At the B2GP-PLYP-D3(BJ)//ωB97X-D3(BJ) level, gaseous Ti(NHMe)(NMe2)3 (name: tris(dimethylamido)(methylamido)titanium) (remark: not checked against measurements) shows a vertical ionization potential of 7.44 eV, an adiabatic ionization energy (AIE) of 6.73 eV, an adiabatic electron affinity (EA_a) of 0.08 eV and an anion VDE of 0.56 eV.
At the PBE0-D3(BJ)//ωB97X-D3(BJ) level, gaseous Co(CO)2(NO)(thf) (name: dicarbonyl(nitrosyl)(tetrahydrofuran)cobalt) (remark: not checked against measurements) shows a vertical ionization potential of 7.23 eV, an adiabatic ionization energy (AIE) of 6.60 eV, an adiabatic electron affinity (AEA) with the anion as a loose complex of fragments of 1.35 eV and an anion VDE (anion is a weakly bound complex of fragments) of 2.30 eV.
At the CCSD(T)//ωB97X-D3(BJ) level, gaseous RuCpEt (name: (cyclopentadienyl)(ethyl)ruthenium) (remark: not checked against measurements) shows a vertical ionization potential of 6.89 eV, an adiabatic ionization energy (AIE) of 6.61 eV, an EA (vertical) of 0.21 eV, an adiabatic electron affinity (EA_a) of 0.49 eV and an anion VDE of 0.61 eV.
At the B2GP-PLYP-D3(BJ)//ωB97X-D3(BJ) level, gaseous Mo(CO)5(thf) (name: pentacarbonyl(tetrahydrofuran)molybdenum) (remark: not checked against measurements) shows a vertical ionization potential of 7.66 eV, an adiabatic ionization energy (AIE) of 7.39 eV, an EA (vertical) of 0.28 eV, an adiabatic electron affinity (AEA) with the anion as a loose complex of fragments of 0.98 eV and an anion VDE (anion is a weakly bound complex of fragments) of 2.24 eV.
According to r2SCAN-D4//ωB97X-D3(BJ), gaseous V(NtBu)Cl3 (name: (tert-butylimido)trichlorovanadium) (remark: not checked against measurements; the double hybrid and the other functionals disagree) has a vertical ionization potential of 9.60 eV, an adiabatic electron affinity (EA_a) of 2.43 eV and an anion VDE of 2.84 eV.
At the CCSD(T)//ωB97X-D3(BJ) level, gaseous MoMe6 (name: hexamethylmolybdenum) (remark: not checked against measurements) shows a vertical ionization potential of 8.72 eV and an adiabatic ionization energy (AIE) with the cation as a loose complex of fragments of 5.78 eV.
According to r2SCAN-D4//ωB97X-D3(BJ), gaseous InCl2(hfac) (name: dichloro(hexafluoroacetylacetonato)indium) (remark: not checked against measurements) has a vertical ionization potential of 10.23 eV, an adiabatic ionization energy (AIE) of 9.79 eV, an EA (vertical) of 1.99 eV, an adiabatic electron affinity (EA_a) of 2.70 eV and an anion VDE of 3.15 eV.
At the PBE0-D3(BJ)//ωB97X-D3(BJ) level, gaseous Sb(NCO)3 (name: tris(isocyanato)antimony) (remark: not checked against measurements) shows a vertical ionization potential of 10.32 eV, an adiabatic ionization energy (AIE) of 9.84 eV, an EA (vertical) of 0.55 eV, an adiabatic electron affinity (EA_a) of 1.89 eV and an anion VDE of 3.70 eV.